compound  case  theory  remark  result
fluorinated α-Al2O3(0001), with 15.3 bridging F per nm², then modified (O replaced by 2 F: 0.7 per nm²)  recoil ejection of AlF from the surface, 13.75 eV recoil along the outward surface normal applied to AlF as a unit, bridging ligands included, 2 Al-O, 3 Al-F and 1 F-Al surface bonds, Al 3.50 Å beneath the topmost atom, 1.37 nm² supercell, T = 0 K, single MD trajectory, fragment taken as the kicked atoms with any ligands carried along, less any that detached  r2SCAN molecular dynamics  may be off, as the trajectory didn't conserve energy well  retarding force on the leaving fragment at 81.6 fs 3.16 eV/Å; retarding force on the leaving fragment at 102.02 fs 1.81 eV/Å; retarding force on the leaving fragment at 131.64 fs -1.13 eV/Å; retarding force on the leaving fragment at 165.58 fs 0.30 eV/Å; retarding force on the leaving fragment at 365.52 fs 0.00 eV/Å
the reaction RuCl2(CO)3* → RuCl2(CO)2* + CO* on Ru/Si-terminated CsCl-type RuSi(110) precovered with 5.1 Cl per nm²  0.97 nm² cell  harmonic transition-state theory on r2SCAN+rVV10//rev-vdW-DF2  the same calculation in rev-vdW-DF2 missed its lab check on clean surfaces' barriers; the saddle has no imaginary mode on a rigid slab; the layer rearranges into a higher form than its reference, and a lower one may exist; may be too fast, as any rise to the separated fragments isn't counted  log10 γ (reaction probability per gas-phase collision with the surface, no blocking by the layer, 300 °C) 0.0